First-principles data

## Cl3 F3 Mo2 (#63)
r2SCAN+rVV10 results
magnetization M: 0.00 Bohr magnetons per atom

## YZrF7 (Imma)
PBE results
magnetization M: 0.00 Bohr magnetons per atom

## Ge1 K1 Nd1 S4 (#4)
HSEsol results
remark: 4f moments left out
magnetization M: 0.00 Bohr magnetons per atom

## PbS2O7 (P-1)
r2SCAN+rVV10 results
magnetization M: 0.00 Bohr magnetons per atom

## B2 Ba3 Mo1 O9 (#8)
r2SCAN results
magnetization M: 0.00 Bohr magnetons per atom

## Cd1 Cs1 Li1 Te2 (#119)
r2SCAN results
magnetization M: 0.00 Bohr magnetons per atom

## Bi1 Cl3 Cs4 Mg1 (#129)
r2SCAN+rVV10 results
magnetization M: 0.00 Bohr magnetons per atom

## Bi1 I1 O2 Pb1 (#123)
HSE06 results
magnetization M: 0.00 Bohr magnetons per atom

## Al5 Ni2 Tb1 (#71)
r2SCAN results
remark: 4f moments left out
magnetization M: 0.00 Bohr magnetons per atom

## Be1 H5 O5 Sc1 (#9)
r2SCAN+rVV10 results
magnetization M: 0.00 Bohr magnetons per atom

## Cl6 Co1 K2 Na1 (#87)
r2SCAN+rVV10 results
magnetization M: 0.00 Bohr magnetons per atom

## Al1 Cs2 Na1 Sb2 (#72)
r2SCAN results
magnetization M: 0.00 Bohr magnetons per atom

## Mg1 Pu2 Ru1 (#139)
PBE results
magnetization M: 0.00 Bohr magnetons per atom

## B2 Co1 La1 Ni1 (#119)
r2SCAN results
magnetization M: 0.00 Bohr magnetons per atom

## In2 Ti3 W15 (#123)
r2SCAN results
magnetization M: 0.00 Bohr magnetons per atom

## ordered Na₀.₇₅Li₀.₂₅O (#187)
r2SCAN results
magnetization M: 0.00 Bohr magnetons per atom

## Eu1 H4 Zn1 (#88)
r2SCAN results
magnetization M: 1.17 Bohr magnetons per atom

## Al1 Ge1 La1 (#105)
r2SCAN results
magnetization M: 0.00 Bohr magnetons per atom

## NaCdSb (F-43m)
r2SCAN+rVV10 results
magnetization M: 0.00 Bohr magnetons per atom

## Rh2S3 (Pbcn)
r2SCAN+rVV10 results
magnetization M: 0.00 Bohr magnetons per atom

## Co2 Fe3 K5 O10 (#75)
r2SCAN+U results
magnetization M: 0.05 Bohr magnetons per atom

## Ga1 H4 Na1 (#63)
PBE results
magnetization M: 0.00 Bohr magnetons per atom

## Dy3CoGaSe7 (P63)
r2SCAN results
remark: 4f moments left out
magnetization M: 0.00 Bohr magnetons per atom

## HgSO4 (C2/c)
r2SCANh results
magnetization M: 0.00 Bohr magnetons per atom